{"compound": "conversion of adsorbed Ti(NH3)I3 to adsorbed Ti(NH2)(HI)I2 on the N/Ti-terminated TiN(100) surface", "method": "optB88-vdW//rev-vdW-DF2", "remark": "this method puts whole depositions too far uphill; a bond is so stretched that an adsorbate may be little more than its pieces", "ΔE of reaction with adsorbates at infinite separation [eV]": 1.26}
{"compound": "amorphous InGaZnO4", "system": "O atom (bonded to 2 Ga and 1 Zn; 2.93 Å from the defect) at interstitial H (charge -1; as H on metal; nearest metals Ga at 1.6 Å, Zn at 2.0 Å, Ga at 2.8 Å, In at 3.0 Å and Ga at 3.3 Å)", "method": "LAK on r²SCAN geometries", "remark": "such values missed their lab check; a learned potential made the glass; usually not the lowest form at this charge; includes a lasting rearrangement of the glass; the sign means little, as η is near 1", "C_Q (e²qQ/h) of ¹⁷O [MHz]": -3.99}